r2SCAN+D3(BJ) run on monoclinic ZrTiTeSe2S (P2/m) finished: computed Eg = 0.00 eV
DD-r2SCANH run on CsVN2 (Fd-3m) finished: computed Eg = 1.03 eV
HSE06 hybrid DFT run on monoclinic PbCd3Se2Te2 (Pm) finished: a = 7.616 Å, lattice parameter b = 4.592 Å, c-axis lattice parameter = 8.378 Å
rVV10 run on HfZrS2Se2 (Pm), sheet, 2 layers finished: hole conductivity effective mass (directional harmonic mean) = 0.218 m_0